Calculated properties

## YMgPtCu in F-43m, no. 216
DFT (r2SCAN) results
imaginary part of the interband dielectric function at 3 eV: 5.4
imaginary part of the interband dielectric function at 5 eV: 5.4

## Zr3NiRh2Zn3 in P-62m
DFT (r2SCAN) results
ε_1 at 633 nm: 3.8
imaginary part of the dielectric function at 633 nm: 24

## Rb2NaSnOF5 in I4mm
hybrid DFT (HSE06) results
calculated electronic band gap: 4.62 eV

## Pd2Pt8Zn in C2/m, no. 12
DFT (r2SCAN) results
ε_1 at 633 nm: -21
imaginary part of the dielectric function at 633 nm: 25

## Nd3MoO7 in P212121, no. 19
r2SCAN+U shifted to the HSE06 gap results
remark: 4f levels left out
calculated E_onset − E_g: 0.18 eV
energy at which direct absorption first reaches 10 per micrometre: 3.48 eV
589 nm absorption coefficient due to k-conserving transitions: 0.00 per μm
ideal solar cell efficiency η (thickness L = 0.5 μm, direct absorption): 10.1 %

## InGa2Bi2 in P4/mbm
r2SCAN+rVV10 results
number of electrons in occupied 5s states per In atom: 1.6
occupied In 5s band centre relative to E_F: -4.15 eV
number of electrons in occupied 5p states per In atom: 1.4
number of electrons in occupied 4s states per Ga atom: 1.4
occupied Ga 4s band centre relative to E_F: -5.36 eV
number of electrons in occupied 4p states per Ga atom: 1.9

## Y3Mg2Ni2 in Cmmm
DFT (r2SCAN) results
N(E_F): 0.61 per eV per atom

## TaRh2Au in Pmmn, no. 59
DFT (r2SCAN) results
Ta–Rh nearest-neighbor distance: 2.71 Å
Rh–Au nearest-neighbor distance: 2.73 Å

## In2Ga3Sn2 in P-1
DFT (r2SCAN) results
colour parameter L*: 91
a* value: 1
color parameter b*: 0.00
C* value in CIELAB color space: 1

## Y2Zn2Al in Cmmm
DFT (r2SCAN) results
mean Bader effective charge Q_B of Y: 1.50 e
mean Bader effective charge Q_B of Zn: -1.03 e
mean Bader effective charge Q_B of Al: -0.93 e

## C10H10Cl6CoN2 in P-1, no. 2
r2SCAN+rVV10 results
atomic volume: 13.3 Å3/atom

## ZrPd5Al in P4/mmm
DFT (r2SCAN) results
colour parameter L*: 82
a* value: -1
color parameter b*: -4
C* value in CIELAB color space: 4

## Mg2Ti4CN in P-3m1, no. 164
DFT (r2SCAN) results
number of electrons in occupied 3d states per Ti atom: 2.8
occupied Ti 3d band centre relative to E_F: -2.00 eV
number of electrons in occupied 2p states per C atom: 3.4
occupied C 2p band centre relative to E_F: -3.49 eV
number of electrons in occupied 2p states per N atom: 4.2
occupied N 2p band centre relative to E_F: -5.57 eV

## C8H16CuF6N4O4V in P2/c
r2SCAN+rVV10 results
absolute value of eQV_zz/h at the vanadium nucleus: 14.0 MHz
highest ν_NQR(V): 2.99 MHz

## LaZrSb in P4/nmm, 121Sb Mössbauer spectrum
r2SCAN+rVV10 results
Sb isomer shift relative to InSb: 1.82 mm/s
Sb quadrupole coupling constant: -0.55 mm/s
EFG tensor eigenvalue V_zz for Sb: 1.26 ×10²¹ V/m²
asymmetry parameter of the electric field gradient at Sb: 0.00

## LaAg7Al5 in Imm2, no. 44
DFT (r2SCAN) results
single-crystal elastic constant C44: 36.6 GPa
single-crystal elastic constant C55: 27.1 GPa
single-crystal elastic constant C66: 29.3 GPa